orthorhombic K4Cu2AsSb (Amm2), -1% strain applied along the [100] axis
functional: revTPSS
theoretical electronic band gap: 1.13 eV

SrMnF6 (P312)
functional: DFT-PBEsol
aggregate shear-wave velocity VS: 1.923 km s⁻¹
elastic Debye temperature θD: 259.5 K

triclinic YAl5As5Se (P1)
functional: DFT (r2SCAN)
average volume per atom: 19.6 Å^3/atom

trigonal ZrSeTe (P3m1)
functional: TM
N(E) within ~0.4 eV of EF: 0.227 states/eV per atom

tetragonal Yb2NiPdSb2 (P-4m2)
functional: SevenNet-l3i5 (machine-learned potential)
average volume per atom: 23.1 Å^3/atom

C14H14N4O4 (P-1), at 2 GPa
functional: PET-MAD-S 1.6+D3(BJ) (machine-learned potential)
lowest zone-centre optic mode frequency (negative when imaginary): 91.52 1/cm

NaInSnTe4 (I-4)
functional: hybrid DFT (HSE06)
ΔEf: -0.49 eV/atom

tetragonal Ca5Au4Mg (P4/mmm)
functional: DFT-PBEsol
N(E) within ~0.2 eV of EF: 0.662 states/eV per atom

HfVS4 (P-3m1)
functional: PBEsol+DMFT
theoretical electronic band gap: 0.00 eV

tetragonal Nb2Ir2GaBi (I-42d), keeping the Nb2Co2GaBi lattice
functional: hybrid DFT (HSE06)
remark: doubtful
average electron effective mass: 0.23 mₑ

monoclinic YScNb3C4 (Cm)
functional: hybrid DFT (HSE06)
theoretical electronic band gap: 0.00 eV

rhombohedral Be2Zn5S7 (R3m)
functional: PET-OMAD-S (machine-learned potential)
lowest zone-centre optic mode frequency (negative when imaginary): 40.47 1/cm

tetragonal Mg2ZnO3 (I4/mmm)
functional: mBJ
average electron effective mass: 0.39 mₑ

trigonal FePtPd2 (P3m1)
functional: PBEsol+DMFT
maximum long-time d-shell magnetic moment in the paramagnetic phase: 2.758 μ_B
largest instantaneous d-shell magnetic moment: 2.931 μ_B

AgIn3P2Te2 (P-4m2)
functional: PBEsol+D3(BJ)
ΔEf: -0.11 eV/atom

hexagonal Mn5Si3 (P63/mcm), +1% equibiaxial strain in (0001), other strain components zero
functional: DFT-PBEsol
E(ε) − E(0): 3.807 meV atom⁻¹
half-trace of the in-plane stress tensor (compression negative): 5.913 GPa

trigonal SnGe2STe2 (P-3m1), at 3 GPa
functional: DFT (r2SCAN)
length of lattice vector a: 4.109 Å
c: 10.08 Å
volumetric mass density: 6.211 g cm⁻³
average nearest-neighbour interatomic distance: 2.855 Å
shortest Sn–X distance (X in the first shell): 3.088 Å
largest Sn–ligand distance in the first coordination shell: 3.088 Å

GeC (P3m1), on the lattice of SiC
functional: DFT-PBEsol
theoretical electronic band gap: 1.86 eV

cubic MoCr4In (F-43m), keeping the MoCr4Al lattice
functional: DFT (r2SCAN)
average nearest-neighbour interatomic distance: 2.509 Å
mean bond length between the In site and its 16 nearest neighbours: 2.819 Å

KHI2 (R-3m)
functional: DFT-PBEsol
average volume per atom: 45.0 Å^3/atom

hexagonal LaGe (P63/mmc), initially wurtzite
functional: DFT (r2SCAN)
ΔEf: -0.40 eV/atom

trigonal CoNiCuAl2 (P3m1), at 12 GPa
functional: WC
N(E) within ~0.2 eV of EF: 0.528 states/eV per atom

C4H6O2Te2 (P-1)
functional: RS-DDH+SOC
theoretical electronic band gap: 2.38 eV

triclinic C32H34N2O2S2 (P-1)
functional: HSE06+D3(BJ)
remark: doubtful: the cell isn't fully relaxed
theoretical Eg (direct): 1.621 eV
hole effective mass mh* harmonically averaged over directions: 6.564 mₑ